Simulation summary

We ran rev-vdW-DF2 on CH2N4 (P1) and found that its lowest zone-center optical phonon frequency (negative if imaginary) is 127.6 1/cm.
We ran SevenNet-0 (machine-learned potential) on La6P4SeS (C2/m) and found that its average volume per atom is 27.6 Å³ per atom.
When trigonal KRbTeSe (P3m1) is calculated with N12-SX, the electron effective mass m* is 0.26 m₀.
We ran r2SCAN meta-GGA on rhombohedral TlScF$_{6}$ (R$\bar{3}$) (+2.4% [0001] uniaxial strain) and found that its lowest zone-center optical phonon frequency (negative if imaginary) is 102.1 1/cm, its one-third of the trace of the high-frequency dielectric tensor is 2.469, its long-wavelength index of refraction (isotropic average) is 1.571 and its optical birefringence (extraordinary minus ordinary) is 0.046.
We ran r2SCAN meta-GGA on orthorhombic Rb$_{3}$AgF$_{4}$ (Immm) and found that its highest Γ-point phonon frequency of the simulation cell is 331.9 1/cm.
We ran HSE06 hybrid DFT on orthorhombic AuBiOTe (Cmme) and found that its lowest zone-center optical phonon frequency (negative if imaginary) is -29.81 1/cm.
We ran MACE-MPA-0 (machine-learned potential) on rhombohedral BaIr$_{2}$Ru (R3m) and found that its enthalpy of formation is 0.09 eV per atom.
When cubic SrPdF$_{6}$ (Fm$\bar{3}$m) (ε$_{biax}$ = +3% in the (001) plane) is calculated with PET-MAD-S 1.6 (machine-learned potential), the lowest zone-center optical phonon frequency (negative if imaginary) is -68.10 1/cm.